- amorphous Si$_3$N$_4$ with surface densities of 4.3 NH$_2$ and 4.3 NH per nm², reaction N-H* + Hf(NMe2)4 → N-Hf(NMe2)3* + HNMe2 (Hf(NMe2)4 = tetrakis(dimethylamido)hafnium) at a full inhibitor layer of butanoic acid (bound by nPrCOOH + NH2* → C4H7O2* + NH3; 4.3 per nm²), less one molecule per cell,, surface cell area 1.16 nm², p = 10 Pa: transition-state theory on optB88-vdW//r2SCAN+rVV10 (remark: not checked against measurements; an unconfirmed saddle; its edge-sharing tetrahedra may be unusually reactive; one patch of a glass that a learned potential made; the separated products may be too high; the slab has a lower form; with estimated vibrations) log₁₀ of the net reaction rate per surface site (s⁻¹) at 150 °C, side reactions ignored -19.9, log₁₀ of the net reaction rate per surface site (s⁻¹) at 250 °C, side reactions ignored -17.4, log₁₀ of the net reaction rate per surface site (s⁻¹) at 350 °C, side reactions ignored -15.7
- α-cristobalite SiO2(101) with 4.9 OCH3 per nm², reaction aniline → C6H6N(CH3)* + H* (in which the surface's O-C bond parts, with what it took from the surface in brackets), 1.63 nm² cell, gas at 10 Pa: transition-state theory on ωB97M-V//r2SCAN+rVV10 (remark: r2SCAN+rVV10 missed its lab check on sticking probabilities; a product has no bond to the surface, and might desorb; with estimated vibrations) log₁₀ of the net reaction rate per surface site (s⁻¹) at 150 °C, side reactions ignored -32.3, log₁₀ of the net reaction rate per surface site (s⁻¹) at 250 °C, side reactions ignored -26.5, log₁₀ of the net reaction rate per surface site (s⁻¹) at 350 °C, side reactions ignored -22.6, log₁₀ of the net reaction rate per surface site (s⁻¹) at 450 °C, side reactions ignored -19.8